SrNiF<sub>4</sub> in Cmc2<sub>1</sub>, (010) face, film 14.3 angstroms in thickness by r²SCAN (remark: not the ground state) → E<sub>surf</sub> 0.45 J/m²
Sc<sub>3</sub>Cu<sub>4</sub>Si<sub>2</sub> in P-62m, (10-10) face, film 16.4 angstroms in thickness by MACE-MPA-0 (machine-learned potential) → E<sub>surf</sub> 1.67 J/m²
ZrPd<sub>2</sub>Zn<sub>2</sub> in P4/mbm, (100) face, film 11.0 angstroms in thickness by BEEF-vdW (remark: doubtful: it includes the strain energy of another functional's geometry) → E<sub>surf</sub> 1.50 J/m²
SrAuCuGe<sub>2</sub> in I-4m2, (100) face, film 10.9 angstroms in thickness by LDA (remark: doubtful: it includes the strain energy of another functional's geometry) → E<sub>surf</sub> 1.25 J/m²
BeZnTe<sub>2</sub> in Pna2<sub>1</sub>, (010) face, film 4.1 angstroms in thickness by MACE-MPA-0+D3(BJ) (machine-learned potential) → E<sub>surf</sub> 0.44 J/m²
PtNi2Ga in I-4m2, (100) surface, 5.6 Å film by GGA-PBEsol → E<sub>surf</sub> 2.11 J/m²
TaMo<sub>7</sub> in R-3m, (10-10) face, film 6.4 angstroms in thickness by r²SCAN → E<sub>surf</sub> 3.34 J/m²
Y4ZnGa3 in Imm2, (010) surface, 6.4 Å film by r²SCAN → E<sub>surf</sub> 1.37 J/m²